Simulation summary

Calculations on ZrPt6Ag in P4/mmm (+2.4% biaxial strain in the (001) plane) with EAM (force field) yield an E_strained − E_unstrained of 4.426 meV/atom and a mean in-plane stress σ_∥ (positive = tensile) of 1.600 GPa.

Calculations on In₃Ga₄SbAs₆ in Cm (biaxially strained by +2% in the (001) plane) with DFT-r2SCAN yield an E_strained − E_unstrained of 8.114 meV/atom and a mean in-plane stress σ_∥ (positive = tensile) of 2.502 GPa.

With DFT-r2SCAN, we obtain for Ag5Au2 in I4/mmm (+2% biaxial strain in the (100) plane, other dimensions held) an E_strained − E_unstrained of 10.58 meV/atom and a mean in-plane stress σ_∥ (positive = tensile) of 4.621 GPa.

With DFT-r2SCAN, we obtain for Sb₂InSn in P4/mmm (biaxially strained by -3% in the (001) plane) (remark: doubtful) an E_strained − E_unstrained of 26.78 meV/atom.

Calculations on scheelite strontium tungsten oxide in I4₁/a (uniaxial strain ∥ [110]: +3%) with PET-OMat-S (machine-learned potential) yield an E_strained − E_unstrained of 3.026 meV/atom and a uniaxial tensile stress (negative in compression) of 2.079 GPa.

With DFT-PBEsol, we obtain for Na₆AsPS₈ in Pm (uniaxial strain ∥ [001]: -2%) an E_strained − E_unstrained of 0.493 meV/atom and a uniaxial tensile stress (negative in compression) of -0.272 GPa.

With DFT (LDA), we obtain for alpha-quartz SiO2 in P3221 (+3.6% shear strain between [11-20] and [0001]) an E_strained − E_unstrained of 2.594 meV/atom and a shearing stress of 1.880 GPa.

With DFT-PBEsol, we obtain for Co₇Pt in Fm3̄m ((001) in-plane biaxial strain of +3%, no out-of-plane cell relaxation) (remark: doubtful) an E_strained − E_unstrained of 30.75 meV/atom.